Computed values

PBE predicts that a sheet of ordered NbS$_{1.5}$Se$_{0.5}$ (using the Mo$_{2}$S$_{3}$Se cell parameters) has a DOS within ~0.2 eV of E$_{F}$ of 0.810 states/eV per atom.